DFT results

Au2HfAl in Fm-3m (after r2SCAN structural relaxation) was studied in r2SCAN + Boltzmann transport with a constant mean free path (remark: this method missed its lab check; the lattice has imaginary phonons at 295 K in one or more functionals), where its apparent carrier density from the size of the mean Hall coefficient at 295 K equals 1.71 ×10²² cm⁻³ and its Hall mobility at 295 K per nm of mean free path equals 2.68 cm²/(V s).
C14 Laves phase CaCd2 (after r2SCAN structural relaxation) was studied in r2SCAN + Boltzmann transport with a constant mean free path (remark: this method missed its lab check), where its apparent carrier density from the size of the mean Hall coefficient at 295 K equals 0.749 ×10²² cm⁻³ and its Hall mobility at 295 K per nm of mean free path equals 4.51 cm²/(V s).
klockmannite copper monoselenide in P6_3/mmc (after r2SCAN structural relaxation) was studied in PBEsol + Boltzmann transport with a constant mean free path (remark: the same calculation in r2SCAN missed its lab check; so anisotropic that a polycrystal's value can lie far from the mean), where its apparent carrier density from the size of the mean Hall coefficient at 295 K equals 1.06 ×10²² cm⁻³ and its Hall mobility at 295 K per nm of mean free path equals 2.39 cm²/(V s).
Cu2ZrIn in Fm-3m (r2SCAN structure) was studied in PBEsol + Boltzmann transport with a constant mean free path (remark: the same calculation in r2SCAN missed its lab check), where its apparent carrier density from the size of the mean Hall coefficient at 295 K equals 2.75 ×10²² cm⁻³ and its Hall mobility at 295 K per nm of mean free path equals 1.74 cm²/(V s).
Zr3Al3C5 in P63/mmc (r2SCAN structure) was studied in r2SCAN + SOC + Boltzmann transport with a constant mean free path (remark: the same calculation in r2SCAN missed its lab check; so anisotropic that a polycrystal's value can lie far from the mean; numerically unsure, as it hardly conducts in one direction), where its apparent carrier density from the size of the mean Hall coefficient at 295 K equals 1.18 ×10²² cm⁻³.
Mg2Cu in Fddd (r2SCAN-relaxed structure, a < b < c) was studied in HSE06 + Boltzmann transport with a constant mean free path (remark: the same calculation in r2SCAN missed its lab check), where its apparent carrier density from the size of the mean Hall coefficient at 295 K equals 17.8 ×10²² cm⁻³ and its Hall mobility at 295 K per nm of mean free path equals 0.250 cm²/(V s).
LuNiAl in P-62m (after r2SCAN structural relaxation) was studied in HSE06 + Boltzmann transport with a constant mean free path (remark: the same calculation in r2SCAN missed its lab check; so anisotropic that a polycrystal's value can lie far from the mean), where its apparent carrier density from the size of the mean Hall coefficient at 295 K equals 5.91 ×10²² cm⁻³ and its Hall mobility at 295 K per nm of mean free path equals 0.883 cm²/(V s).
Within HSE06 + Boltzmann transport with a constant mean free path, BaMg4Si3 in P4/mmm (after r2SCAN structural relaxation) (remark: the same calculation in r2SCAN missed its lab check; its Fermi surface is small, so slight doping could change this greatly) is found to have an apparent carrier density from the size of the mean Hall coefficient at 295 K of 0.0593 ×10²² cm⁻³ and a Hall mobility at 295 K per nm of mean free path of 6.70 cm²/(V s).